monoclinic TiGeO$_{4}$ (No. 12), (110) slab, 3.5 Å slab by HSE06 => ionization potential 8.94 eV
orthorhombic Ga$_{5}$P$_{2}$Sb$_{3}$ (No. 44), (100) slab, 8.3 Å slab by HSEsol => ionization potential 5.29 eV